DFT results

Q: What does DFT-r2SCAN give for Y$_{2}$NiSi$_{3}$ in P6/mmm, no. 191?
A: The volume is 18.4 Å³ per atom.

Q: What does DFT-r2SCAN give for Sc$_{2}$ZrPb$_{3}$B$_{4}$ in P$\bar{6}$m2, no. 187?
A: The volume is 16.7 Å³ per atom.

Q: What does DFT-r2SCAN give for SrAl$_{2}$C$_{2}$ (0001) in P6$_{3}$/mmc, no. 194?
A: The surface energy is 1.32 J/m².

Q: What does DFT-r2SCAN give for Cm3NbO7 in C2221?
A: The shear modulus is 72 GPa and the Young's modulus is 185 GPa.

Task: estimate the DFT-r2SCAN result for OsPt3Si2 in P-4m2.
Answer: theoretical band gap 0.00 eV

Task: estimate the r2SCAN+rVV10 result for α-magnesium orthogermanate (100).
Answer: surface energy 1.34 J/m²

Task: estimate the DFT-r2SCAN result for Ni$_{37}$B$_{36}$ (010) in C2, no. 5 (no spin).
Answer: surface energy 1.55 J/m²

Q: What does r2SCAN+rVV10 give for K$_{2}$VSbSe$_{2}$S$_{3}$ in Pm, no. 6?
A: The shear modulus is 7 GPa and the Young's modulus is 19 GPa.

Task: estimate the r2SCAN+rVV10 result for Cs$_{3}$BiO (310) in Cm, no. 8.
Answer: surface energy 0.26 J/m²

Task: estimate the DFT-r2SCAN result for beta′-molybdic oxide.
Answer: flatness of the equilibrium shape 1.01, share of the equilibrium shape on its main form of face 40 % and mean surface energy of the equilibrium shape 0.35 J/m²

Task: estimate the r2SCAN+rVV10 result for Rb3VSe3S in Pnma.
Answer: formation energy -1.31 eV per atom

Q: What does DFT-r2SCAN give for CaSi2S5 in C2/m?
A: The shear modulus is 8 GPa and the Young's modulus is 20 GPa.

Q: What does DFT-r2SCAN give for LiZr$_{3}$C$_{2}$O$_{2}$ in R$\bar{3}$m, no. 166?
A: The volume is 12.0 Å³ per atom.

Task: estimate the r2SCAN+rVV10 result for the (101) face of mercury(II) fluoride (HgF$_{2}$) in P4$_{2}$/mnm, no. 136.
Answer: semilocal ionisation energy 7.84 eV and semilocal electron affinity 6.33 eV

Q: What does DFT-r2SCAN give for TeO2F2 in P21/c?
A: The volume is 12.9 Å³ per atom.

Q: What does r2SCAN+rVV10 give for LiGaSn$_{2}$O$_{6}$ in Pnn2, no. 34?
A: The net magnetic moment is 0.00 μB per atom.

Q: What does DFT-r2SCAN give for Sc3N2H3 in R-3m?
A: The formation energy is -1.37 eV per atom.

Task: estimate the a fit to the RPA's screening (on r2SCAN's bands) result for ordered AlSb$_{0.5}$P$_{0.5}$ in I$\bar{4}$2d, no. 122.
Answer: inverse range of the screening 1.17 Å⁻¹

Q: What does DFT-r2SCAN give for IrPtZnAl in F$\bar{4}$3m, no. 216?
A: The formation energy is -0.73 eV per atom.

Q: What does a learned potential, on a structure that the potential relaxed and DFT didn't give for Cu$_{6}$ZnO$_{8}$ in P$\bar{1}$, no. 2?
A: The volume by a learned potential, on a structure that it relaxed and DFT didn't is 10.38 Å³ per atom, the formation energy by a learned potential, on a structure that it relaxed and DFT didn't is -0.763 eV per atom and the energy above rivals by a learned potential, on a structure that it relaxed and DFT didn't is 92 meV per atom.

Task: estimate the r2SCAN+U result for CuBe$_{4}$AlO$_{6}$ (10$\bar{1}$0) in P6$_{3}$/mmc, no. 194.
Answer: ionization potential 4.19 eV

Task: estimate the DFT-r2SCAN result for a neutral Ga vacancy in Ti6RhGa in Pm-3 (Ga-rich).
Answer: formation energy 4.10 eV

Q: What does DFT-HSE06 give for TlBa$_{4}$Ti$_{2}$Ta$_{3}$O$_{16}$ in P4/mmm, no. 123?
A: The theoretical band gap is 2.76 eV.

Q: What does an optimally tuned hybrid (PBE-based) give for LiLu$_{3}$Cu$_{2}$S$_{6}$ in P31m, no. 157?
A: The tuned share of exact exchange at short range is 34.2 % and the spread of the Wannier function that it's tuned on is 2.18 Å².